crystal & symmetry & case & functional & average volume per atom [Å³/atom] \\
\hline
CsPbBr2Cl & P4/mmm & -1% biaxial strain in the (110) plane & AM05 & 39.0 \\
ordered Sn0.125Si0.875C & Pm, No. 6 & - & PET-MAD-S 1.6 (machine-learned potential) & 11.0 \\